DFT results

Formula & Symmetry & System & Theory & HSE06 energy separation between the deepest antimony vacancy level and the nearer band edge [eV] \\
\hline
Ba₃PdSb₂ & Pnma & Sb vacancy (V_{Sb}) & the study of a defect in HSE06 (with r2SCAN+rVV10's lattice and size correction) & 0.29 \\